PbFCl in P6_3/mmc, oxygen at the fluorine position (O_F), x_O = 25% by revTPSS (remark: doubtful) → net spin moment of the cell 0.406 μB, largest spin moment on one atom 0.263 μB
In2Ge2O7 in Fd-3m, Bi substituting for Ge, 1 in 8 by RPBE (remark: doubtful: the moment doesn't fit the electron count, so bands are partly filled on this k-mesh) → net spin moment of the cell 0.889 μB, largest spin moment on one atom 0.164 μB
Li6GeMoO8 in P2, fluorine at the oxygen position (F_O) (next to 5 Li and 1 Mo), x_F = 12.5% by GGA-PBEsol → net spin moment of the cell 1 μB, largest spin moment on one atom 0.768 μB
willemite-II Si3N4, carbon at the nitrogen position (C_N), sublattice concentration 1/16 by GGA-PBE → net spin moment of the cell 1 μB, largest spin moment on one atom 0.222 μB
LiCr3O8 in Pnnm, neutral O vacancy (site 1 of 3), 48-atom cell by PBEsol+U (remark: not the ground state) → net spin moment of the cell 14 μB, largest spin moment on one atom 2.748 μB
GaAl2B3N6 in Cm, neutral Al vacancy (4-fold site), 36-atom cell by LDA (remark: doubtful: the moment doesn't fit the electron count, so bands are partly filled on this k-mesh) → net spin moment of the cell 1.342 μB, largest spin moment on one atom 0.219 μB
ScInSi2O7 in C2, neutral lithium in an interstitial position (Li_i), 33-atom simulation cell by GGA-PBE → net spin moment of the cell 0.926 μB
double perovskite Ba2LuNbO6, neutral oxygen vacancy (V_O), 30-atom simulation cell by LAK (remark: doubtful) → net spin moment of the cell 0.164 μB, largest spin moment on one atom 0.033 μB